First-principles data

An O atom (bonded to 2 In and 1 Ga; 3.03 Å from the defect) at interstitial H (charge -1; as H on metal; nearest metals Zn at 1.6 Å, Zn at 1.7 Å, Ga at 2.5 Å, Ga at 2.8 Å and In at 3.5 Å) in InGaZnO4 in the amorphous state was studied in DFT (r2SCAN) (remark: not checked against measurements; a learned potential made the glass; usually not the lowest form at this charge; includes a lasting rearrangement of the glass; without the cell's charged background, about 0.2 eV higher per unit of positive charge; with the core hole its sign may differ), where its ΔEB(O 1s, initial state) with respect to the pristine-film O average equals 0.03 eV and its initial-state ΔBE(O 1s) vs. the same atom without the defect equals -0.19 eV.